Compound; Space group; Case; Theory; Remark; ω_max(Γ) [1/cm]
β-HfNBr; R-3m; -; LDA; without LO-TO splitting; 620
AgHg2AlO4; I-42m; -; r²SCAN; without LO-TO splitting; 701
BaCa3Zn2; P4mm; -; r²SCAN; without LO-TO splitting; 171
Ti2ZrNi4Sb4; I-42m; -; PET-OMat-S (machine-learned potential); without LO-TO splitting; 262
Ti2Sn3S10; P-3m1; on the lattice of Hf2Sn3S10; rVV10; without LO-TO splitting; 335
La2CdCu; Amm2; -; PBEsol; without LO-TO splitting; 152
Ce2O2S; P-3m1; -; PBEsol; without LO-TO splitting; 366
BeCd4S2Se3; R3m; -; PBEsol; without LO-TO splitting; 540